{"compound": "N substituting for O, with H added, near the a-SiO2/a-InGaZnO4 interface", "system": "at a depth of 6.3 Å in amorphous InGaZnO4 from interface 2", "method": "TASK", "remark": "one site in one model; shallow levels aren't counted; the passivant doesn't stay bonded at the defect; includes a wider rearrangement of the stack; a more oxidized form may be more stable", "stable charge with the Fermi level at the VBM of amorphous InGaZnO4 [e]": 6, "stable charge with the Fermi level at the CBM of amorphous InGaZnO4 [e]": 0.00}